Crystal  Case  Theory  Remark  Result
theta-alumina  complex of F replacing O and F replacing O, charge -1, spin 1/2, on the O site with 3 Al at a mean 1.83 Å and the O site with 3 Al at a mean 1.79 Å, about C1 symmetry, nucleus: O with 3 Al at 1.75 to 1.90 Å, 3.06 Å from the atom with the most spin  PBEsol on HSE06 geometries  -  isotropic hyperfine interaction with the oxygen-17 nucleus -44.3 MHz; axial component of the ¹⁷O hyperfine tensor, (A∥ − A<sub>iso</sub>)/2 -4.14 MHz; ¹⁷O NQCC 2.44 MHz; spin density integrated over the atom's Voronoi cell 0.038 electrons
m-hafnium oxide  complex of a Li interstitial defect and Sc replacing Hf, charge +1, spin 1/2, about C1 symmetry, nucleus: O with 1 Li at 2.14 Å, 1 Sc at 2.19 Å and 2 Hf at 2.21 to 2.27 Å, with the most spin  r2SCAN on HSE06 geometries  in a test radical the isotropic part was over 25% off the all-electron value  isotropic hyperfine interaction with the oxygen-17 nucleus -79.6 MHz; axial component of the ¹⁷O hyperfine tensor, (A∥ − A<sub>iso</sub>)/2 -100 MHz